Calculated properties

PBEsol gives triclinic Hf<sub>2</sub>MoO<sub>6</sub> (P-1, No. 2) a lattice constant a of 3.292 Å, a b of 4.044 Å and a c-axis length of 7.863 Å.

r2SCAN predicts that Au<sub>Pt</sub> (next to 4 Co, 4 Ni and 4 Pt) in tetragonal CoPt<sub>2</sub>Ni<sub>2</sub> (I4mm, No. 107) (1 in every 10 substituted) has a lattice constant a of 2.691 Å, a c-axis length of 17.66 Å, an average nearest-neighbor distance at the 12-coordinate dopant site of 2.689 Å and a relative change in mean atomic volume of 0.798 %.